Calculated properties

| crystal | symmetry | system | theory | remark | result |
|---|---|---|---|---|---|
| potassium cobalt chloride (K<sub>2</sub>CoCl<sub>4</sub>) | P2<sub>1</sub>/c, no. 14 | (010)-oriented surface, top layer Cl, then KCl, from the bulk band edges | hybrid DFT (HSE06) | - | electron affinity 2.83 eV |
| neodymium sulfide (Nd<sub>10</sub>S<sub>19</sub>) | P4<sub>2</sub>/n, no. 86 | interstitial hydrogen atom | r2SCAN with HSE06 band edges | further charges may be stable; 4f levels left out | transition level above valence band (+1/-1) 1.13 eV; transition level below conduction band (+1/-1) 0.06 eV |
| Ge<sub>0.755</sub>Si<sub>0.245</sub> | Fd-3m, no. 227 | statistically disordered mixed crystal | DFT (r2SCAN) | - | mean nearest neighbour distances (Si–Si) 2.37 Å; mean nearest neighbour distances (Si–Ge) 2.41 Å; mean nearest neighbour distances (Ge–Ge) 2.45 Å |
| As1 Ga1 Ge1 Se1 | P3m1, no. 156 | - | hybrid DFT (HSE06) | - | calculated layer band gap 2.36 eV |
| diamond (C) | - | divacancy (V2) | hybrid DFT (HSE06) | another spin is within 0.1 eV | net spin moment (charge 0) 2 μB; net spin moment (charge -1) 1 μB |
| S2 Si1 | P2<sub>1</sub>/c, no. 14 | sulfur interstitial, in the growth that favours it most | r2SCAN+rVV10 with HSE06 band edges | - | formation energy with Fermi level in mid gap 0.96 eV |
| parascandolaite (KMgF<sub>3</sub>) | - | magnesium interstitial | r2SCAN with HSE06 band edges | further charges may be stable | emission width at 300 K (hole capture at charge +1) 0.78 eV |
| LiTaO2 | P63/mmc | (10-12) surface, ending in O over Ta | DFT (r2SCAN) | - | outer atoms move out from slab middle (O) -0.18 Å |
| molybdenum oxide (MoO<sub>3</sub>) | Pna2<sub>1</sub>, no. 33 | molybdenum-site tantalum | r2SCAN with HSE06 band edges | - | zero phonon line (electron capture at charge 0) 2.18 eV; relaxation energy (electron capture at charge 0) 0.89 eV; mean phonon energy (electron capture at charge 0) 68 meV; lower bound on the Huang Rhys factor (electron capture at charge 0) 13.2; classical barrier to nonradiative capture (electron capture at charge 0) 0.46 eV; emission peak if radiative (electron capture at charge 0) 1.28 eV |
| cadmium antimonide (CdSb<sub>2</sub>) | I4<sub>1</sub>22, no. 98 | (100)-oriented surface, top layer 2 Sb, then Sb, from the bulk band edges | r2SCAN+rVV10 | - | ionization energy 5.04 eV |
| monoclinic ZrO2 | P21/c | Ge on Zr's site next to N on O's site | hybrid DFT (HSE06) | Ge_Zr–N_O(+5) has rearranged away from the named sites | net spin moment (charge +5) 0 μB |
| barium aluminum silicide (BaAl<sub>2</sub>Si<sub>2</sub>) | I4/mmm, no. 139 | (101)-oriented surface, top layer Si, then Al | DFT (r2SCAN) | - | surface energy 0.80 J/m² |